Calculated properties

o-trizirconium tetranitride / r2SCAN / effective electron mass in the b direction 0.72 m₀ / c-axis electron effective mass 2.3 m₀ / electron effective mass me* along the a direction 9.3 m₀
RbBiH2F8 (P-1) / r²SCAN+rVV10 / effective electron mass at 2° to the [110] direction 1.3 m₀ / effective electron mass at 3° to the [1−10] direction 1.6 m₀ / me* at 4° from the ab-plane normal 3.5 m₀
La2AgAlTe5 (Cmc21) / r²SCAN+rVV10 / electron effective mass me* along the a direction 0.29 m₀ / c-axis electron effective mass 1.6 m₀ / effective electron mass in the b direction 6.3 m₀
CsCuH2F8 (C2/m) / r2SCAN / effective electron mass in the b direction 6.7 m₀ / electron effective mass me* along the a direction 9.0 m₀
Ba3Gd2IrO9 (P-3m1) / r2SCAN / conduction-band effective mass parallel to the ab plane 0.90 m₀ / c-axis electron effective mass 1.3 m₀
Ge4TeSe3 (Pmn21) / r²SCAN+rVV10 / electron effective mass me* along the a direction 0.28 m₀ / c-axis electron effective mass 0.39 m₀ / effective electron mass in the b direction 0.84 m₀
LiLa4AlO8 (Cmmm) / r2SCAN / electron effective mass me* along the a direction 0.50 m₀ / c-axis electron effective mass 0.50 m₀ / effective electron mass in the b direction 0.78 m₀
Ca3Si2P4 (P21/c) / r2SCAN / electron eff. mass (7° off the (100) normal) 0.35 m₀ / electron effective mass at 7° from the c axis 0.60 m₀ / effective electron mass in the b direction 1.1 m₀
CsI2 (I4/mmm) / r²SCAN+rVV10 / conduction-band effective mass parallel to the ab plane 5.8 m₀ / c-axis electron effective mass 0.40 m₀
LiGeSbSe3 (P3m1) / r2SCAN / conduction-band effective mass parallel to the ab plane 0.21 m₀ / c-axis electron effective mass 4.4 m₀
CsTlMgBr4 (P21/m) / r²SCAN+rVV10 / electron effective mass at 3° from the a axis 0.57 m₀ / effective electron mass in the b direction 0.59 m₀ / me* at 3° from the ab-plane normal 3.3 m₀
La2CuGaS5 (Cmc21) / r2SCAN / electron effective mass me* along the a direction 0.31 m₀ / c-axis electron effective mass 1.4 m₀ / effective electron mass in the b direction 36 m₀
TbErNCl3 (C2/m) / r²SCAN+rVV10 / effective electron mass in the b direction 0.93 m₀ / electron effective mass at 13° from the a axis 1.4 m₀ / me* at 13° from the ab-plane normal 4.2 m₀
K2MgB4N4H20 (I41/a) / r2SCAN / conduction-band effective mass parallel to the ab plane 1.3 m₀ / c-axis electron effective mass 0.81 m₀
KBaRhO3 (C2/m) / r2SCAN / effective electron mass in the b direction 6.9 m₀ / me* at 7° from the ab-plane normal 21 m₀
SrHF (strontium hydride fluoride) (P4/nmm) / r2SCAN / conduction-band effective mass parallel to the ab plane 0.69 m₀ / c-axis electron effective mass 0.70 m₀
CsNaSiF6 (P312) / r2SCAN / conduction-band effective mass parallel to the ab plane 0.59 m₀ / c-axis electron effective mass 0.71 m₀
Ca6Si2NH (P21/c) / r2SCAN / me* at 3° from the ab-plane normal 0.26 m₀ / effective electron mass in the b direction 0.47 m₀ / electron effective mass at 3° from the a axis 0.50 m₀
SrAgIrF6 (P-31c) / r2SCAN / conduction-band effective mass parallel to the ab plane 0.60 m₀ / c-axis electron effective mass 0.64 m₀
In2(C2O4)3·6H2O (P21/c) / r²SCAN+rVV10 / effective electron mass in the b direction 3.9 m₀ / effective electron mass at 21° to the [10−1] direction 9.4 m₀ / effective electron mass at 17° to the [101] direction 17 m₀
Sr6N3HCl2 (P-3m1) / r2SCAN / conduction-band effective mass parallel to the ab plane 0.70 m₀ / c-axis electron effective mass 1.3 m₀
CsCeSnSe3 (P21/m) / r²SCAN+rVV10 / effective electron mass in the b direction 0.18 m₀ / electron effective mass me* along the a direction 1.4 m₀ / out-of-plane (⊥ ab) electron effective mass m* 3.4 m₀
BaVOF4 (Pca21) / r²SCAN+U / c-axis electron effective mass 1.9 m₀
TmBi2O4Cl (P4/mmm) / r2SCAN / conduction-band effective mass parallel to the ab plane 0.25 m₀ / c-axis electron effective mass 0.43 m₀